Calculated properties

Crystal & Space group & Theory & Lattice contribution to the a-axis thermal conductivity at 300 K (HSE06 + BTE) [W/m-K] & Lattice contribution to the thermal conductivity along b at 300 K (Boltzmann transport, HSE06 hybrid functional) [W/m-K] & c-axis lattice thermal conductivity at 300 K from the Boltzmann transport equation with HSE06 [W/m-K] & Mean free path above which phonons carry half of the heat at 300 K (Boltzmann transport, HSE06) [nm] & κL,avg (300 K, isotopically pure, BTE, HSE06) [W/m-K] & τ_4ph⁻¹/τ_tot⁻¹ for heat-carrying phonons at T = 300 K (HSE06, Boltzmann equation) [%] \\
\hline
Mg2SeS & Pna2_1 & HSE06 & 10.51 & 10.26 & 11.46 & 104.3 & 11.26 & 8.9 \\